DFT results

crystal  case  method  remark  result
the reaction CH3C(C)CHC(C)CH3* → CH3C(C)CHC(C)CH2* + H* on Ru(0001)  -  optB88-vdW//rev-vdW-DF2  not checked against measurements  energy of reaction with all species adsorbed separately 0.22 eV
dissociation of adsorbed SiHF₂ into adsorbed SiHF and F on Mo(321)  -  rev-vdW-DF2  not checked against measurements  energy of reaction with all species adsorbed separately -0.65 eV
SiOCH, modeled as methylated amorphous SiO₂ with 2.8 Si-CH₃ and 1.4 OH per nm²  reaction O-H* + MoOF4 → O-MoF4(OH)*, A = 1.45 nm² per cell  r²SCAN+rVV10  not checked against measurements; one patch of a glass that a learned potential made; the slab may have a lower form  reaction energy with the products still adsorbed, referenced to the separated reactants -0.38 eV